compound  symmetry  system  functional  remark  result
Na2ScSbTe4  No. 10  Ti_Sb, 1 out of 4  r²SCAN+rVV10  doubtful  computed maximum bandgap in the neighbourhood of the Fermi energy 0.581 eV; computed HOMO-LUMO gap 0.581 eV
In2GaAs2Sb  No. 119  Pb_In, 1 out of 10  r²SCAN  -  unit cell dimension a 4.336 Å; c lattice constant 18.53 Å; mean dopant–neighbour distance over the 4 closest atoms 2.842 Å; per-atom volume change ΔV/V0 1.480 %